When Ti3B4 (Immm) is calculated with PBEsol, the G-modulus is 226 GPa and the modulus of elasticity in tension is 515 GPa. When YAM (Y4Al2O9) (start: r²SCAN) is calculated with GW (G₀W₀@r2SCAN), the calculated energy band gap is 6.83 eV. When In2Ti2O7 (indium titanium oxide) (C2/m) is calculated with the study of doping limits (r2SCAN, against HSE06's band edges), the E_CBM − E_pin for n-type doping is 0.29 eV, the E_pin(p-type) − E_VBM is 2.09 eV and the min(n-type doping limit below CBM, p-type doping limit above VBM) is 0.29 eV. We ran r2SCAN on the (051) surface of Sc7As2Te2 (Imm2) and found that its surface energy γ is 0.95 J m-2. When CoNi8Sn2S2 (cobalt nickel tin sulfide) (I-4m2) is calculated with r2SCAN, the density ρ is 8.14 g/cm³, the decomposition energy (negative if stable) is 39 meV atom⁻¹, the cohesive energy is 4.40 eV atom⁻¹ and the N(EF) is 0.49 per eV per atom. When Ni2Te4Br (Cmcm) is calculated with r2SCAN+rVV10 (remark: the magnetic order is undecided), the total magnetic moment per atom is 0.14 μ_B/atom. We ran HSE06 on Ga2AlTe3 (gallium aluminum telluride) (C2/m) and found that its calculated minimum direct band gap is 2.06 eV and its calculated band gap with SOC is 1.96 eV. When intermetallic Pd5Zn2Al (Pbam) is calculated with r2SCAN, the bulk modulus is 167 GPa. We ran r2SCAN on intermetallic Co13Cu2 (P-1) and found that its cell volume per atom is 11.1 Å^3/atom. When Li2Sn2S3 (lithium tin sulfide) (C2/m) is calculated with r2SCAN+rVV10, the density ρ is 3.87 g/cm³, the decomposition energy (negative if stable) is 45 meV atom⁻¹ and the cohesive energy is 3.67 eV atom⁻¹. We ran r2SCAN on intermetallic Zr4Co2Cd2In3 (P2/m) and found that its bulk modulus is 94 GPa. We ran HSE06 on Mo32OS63 (P3m1) and found that its calculated energy band gap is 1.43 eV. When the (31-1) surface of Zn2Sn2As3P (C2) is calculated with r2SCAN+rVV10 (remark: may be polar), the surface energy γ is 0.93 J m-2. When intermetallic Zr3Al2 (P4_2/mnm) is calculated with r2SCAN, the elongation of the equilibrium crystal habit is 1, the particle flatness (Wulff model) is 1.04, the relative area of the most exposed facet family in the Wulff construction is 24 %, the average surface energy γ_avg of the Wulff particle is 1.84 J m-2, the ΔEf (5 nm particle) is -0.155 eV atom⁻¹ and the sphericity of the Wulff shape is 0.98. When the (201) surface of K4Nb2O7 (potassium niobium oxide) (C2/m) is calculated with r2SCAN (remark: perhaps lowered by a distortion), the surface energy γ is 0.35 J m-2. When Ta2Te3 (tantalum telluride) (C2/m) is calculated with optB86b-vdW, the density ρ is 9.44 g/cm³, the decomposition energy (negative if stable) is -11 meV atom⁻¹ and the N(EF) is 0.48 per eV per atom.